Calculated properties

- 2-fold supercell of the (101̄1) ruthenium grain boundary with carbon occupying interstice 1: r2SCAN (VASP, on a learned potential's structure, cutoff ev: 450, mesh ang: 32, semicore: True) per-defect segregation energy -0.59 eV
- substitutional Al on Si site 1 (1 Ge and 3 Si neighbours) in plane 3 of the a-Ti₀.₅₀(Si,Ge)0.50/Si₀.₅Ge₀.₅ contact (wide sample 3): r2SCAN (our DFT code, on VASP's structure) impurity segregation energy from the bulk -0.25 eV, change in electron Schottky barrier height 0.168 eV
- H₃CH₂Si-OH bond activation by insertion of GaF: r2SCAN (PySCF) ΔE of reaction 25.30 kJ/mol
- atomic oxygen on a -3% strained Zr(0001) surface: the mean of r2SCAN and BEEF-vdW adsorption energy E_ads of O at 1/4 monolayer -5.85 eV, O adsorption energy (θ = 1/4 → 1/2 ML) -5.68 eV, adsorption energy E_ads of the O added between 1/2 and 1 ML -4.97 eV, energy to exchange the top two layers with adsorbed oxygen 0.00 eV/atom